(11-20) Na₃Li₃Sb₂ surface in P3m1, #156, film 5.1 angstroms in thickness by PBE+D3 -> conduction band minimum below the vacuum level 1.99 eV